First-principles data

amorphous In-Ga oxide (In:Ga = 3:1), Ga atom (neighbours O at 1.89, 1.90, 1.92, 2.10 and 2.19 Å; H at 1.88 Å; nearest metal Ga at 3.03 Å; 1.88 Å from the defect) at an O vacancy holding one H (charge -1; as H on metal; the missing O was bonded to 3 In and 1 Ga; nearest metals In at 1.9 Å, In at 2.0 Å, Ga at 2.1 Å, In at 2.7 Å and Ga at 3.7 Å) by LAK on r²SCAN geometries (remark: such values missed their lab check; a learned potential made the glass; it may ionize in a larger cell; metals trap two of the electrons, and in HSE06 such forms are almost never as stable as charge +1) → ⁷¹Ga C_Q 13.6 MHz, electric field gradient asymmetry parameter 0.70
bare Ti(0001) surface, surface Ti atom (bonded to 9 Ti, and to O and Ru of the adsorbate; 0.2 Å below the adsorbate-free surface's top heavy atom; one of 2 alike) beside reacted RuO4 (split into ORu (on Ti) and 3 × O (on Ti)), surface coverage 0.84 nm⁻² by r²SCAN on r²SCAN+rVV10 geometries (remark: other products may be lower) → Ti Bader charge (ground state) 0.52 e, net Bader charge of the core-ionized titanium atom, core-hole charge included -0.29 e, initial-state Ti 2p3/2 CLS range over like atoms (max − min) 0.08 eV